Simulation summary

Within DFT-r2SCAN, Cu2Th in P6/mmm, No. 191 is found to have an E_form of -0.18 eV per atom. F7IrRb in R3, No. 146 was studied in DFT-r2SCAN, where its E_form equals -1.90 eV per atom. Within DFT-r2SCAN, indium nitride in Pm-3m, No. 221 is found to have an E_form of 1.11 eV per atom. Measurements on InN (wurtzite, P63mc) find a formation enthalpy of -21 kJ/mol (298 K). Sc2IrAg in Fm-3m was studied in DFT-PBE, where its E_form equals -0.66 eV per atom. Within r2SCAN+rVV10, BiPoSm in P4/nmm, No. 129 is found to have an E_form of -0.93 eV per atom. NaO4V2 in C2/c, No. 15 was studied in r2SCAN+U, where its E_form equals -2.40 eV per atom. As2MnSr in Imm2, No. 44 was studied in DFT-r2SCAN, where its E_form equals -0.94 eV per atom. Within DFT-r2SCAN, erbium chloride in P6_3/m, No. 176 is found to have an E_form of -2.58 eV per atom. As measured, ErCl3 (C2/m) has a formation enthalpy of -998.7 kJ/mol (298 K). Within r2SCAN+U, Co2IrO9Sr3 in P-3m1, No. 164 is found to have an E_form of -1.97 eV per atom. Within DFT-PBE, half-Heusler ErNiSb in F-43m, No. 216 is found to have an E_form of -0.90 eV per atom. Re3SiAs6 in I4/mmm was studied in r2SCAN+rVV10, where its E_form equals -0.14 eV per atom. Within DFT-PBE, BP3W5 in P6_3/mcm, No. 193 is found to have an E_form of -0.07 eV per atom.